Formula  Space group  Functional  Lattice parameter along the a axis [Å]  b lattice parameter [Å]  Lattice constant c [Å]  Density [g/cm³]  Mean NN distance [Å]
Sn2Pb4S4TeSe  Amm2, no. 38  PBE  6.024  6.031  19.57  6.545  2.830